Formula, Space group, Method, Remark, Minimum nearest-neighbour distance [Å]
Mn-Ir-Pt compound Mn₂IrPt, C2/m, DFT-PBEsol, not the ground state, 2.561
arsenopyrite-type RuSbTe, -, DFT-PBEsol, -, 2.578